| Crystal | System | Theory | Remark | E_act with respect to the molecule's most favorable state next to the bond [eV] |
|---|---|---|---|---|
| La2Si2O7 in non-crystalline form | reaction Si-O + NH3 → Si-NH2 + H-O of one molecule with one Si-O bond, at one typical 1.61 Å bond of the attacked SiO4 unit, leaving O shared by 1 Si and 2 La, its other bonds at 95° and 139° to this one | PBE0-D3(BJ) on r²SCAN+rVV10 geometries | barely checked against measurements; a learned potential made the glass; other bonds change too; probably about 0.2 eV too low, to judge by coupled cluster on molecules; the search is unsure in glasses with a metal; includes the molecule's move from another atom, where it may react more easily; the attacked bond doesn't fully break | 2.16 |